DFT results

According to HSE06, the cadmium-cadmium pair (Cd_In–Cd_In) in InP (charge -1, spin 1/2, about C2v symmetry, nucleus: In with 4 P at 2.52 to 2.57 Å, 2.52 Å from the atom with the most spin, mean of 2 alike) (remark: probably depends on the cell's size; the isotropic part lacks core polarization) has an A(¹¹⁵In) principal value (smallest in magnitude) of -76.9 MHz, an intermediate-magnitude principal value of the ¹¹⁵In hyperfine tensor of -77.8 MHz and a ¹¹⁵In HFC tensor principal value of greatest magnitude of -82.3 MHz.
According to HSE06, the fluorine-indium pair (F_O–In_Hf) in monoclinic HfO2 (charge -1, spin 1/2, on the O site with 3 Hf at a mean 2.08 Å, about C1 symmetry, nucleus: In with 6 O at 2.16 to 2.41 Å and 1 F at 2.28 Å, part of the defect and with the most spin) (remark: this charge is never the stable one; the isotropic part lacks core polarization) has an A(¹¹⁵In) principal value (smallest in magnitude) of 12950 MHz, an intermediate-magnitude principal value of the ¹¹⁵In hyperfine tensor of 12951 MHz and a ¹¹⁵In HFC tensor principal value of greatest magnitude of 12988 MHz.
According to HSE06, Mo on In's site in bixbyite In2O3 in Ia-3 (charge +1, spin 1, on the In site with 6 O at a mean 2.19 Å, about C2 symmetry, nucleus: In with 6 O at 2.13 to 2.28 Å, 3.85 Å from the atom with the most spin, mean of 2 alike) (remark: rough, as it's sensitive to the k-mesh; the isotropic part lacks core polarization) has an A(¹¹⁵In) principal value (smallest in magnitude) of 20.7 MHz, an intermediate-magnitude principal value of the ¹¹⁵In hyperfine tensor of 20.8 MHz and a ¹¹⁵In HFC tensor principal value of greatest magnitude of 23.6 MHz.
According to HSE06, a substitutional technetium impurity at the gallium site in InGaZnO4 in P2/m (Ga and Zn ordered in rows, charge +1, spin 3/2, about Cs symmetry, nucleus: In with 6 O at 2.13 to 2.23 Å, 3.66 Å from the atom with the most spin, mean of 2 alike) (remark: the isotropic part lacks core polarization) has an A(¹¹⁵In) principal value (smallest in magnitude) of 17.7 MHz, an intermediate-magnitude principal value of the ¹¹⁵In hyperfine tensor of 17.9 MHz and a ¹¹⁵In HFC tensor principal value of greatest magnitude of 21.8 MHz.